Calculations on GaAlAsSb (space group Pmc21) (+1% biaxial strain in the (100) plane) with DFT-HSE06 yield a longest Sb–neighbour distance in the first coordination sphere of 2.671 Å and an out-of-plane strain ε$_⊥$ for the (100) orientation of -0.545 %.

Calculations on L12 InPt$_3$ (space group Pm$\bar{3}$m, #221) with DFT (LDA) yield an E$_f$ of -0.38 eV/atom.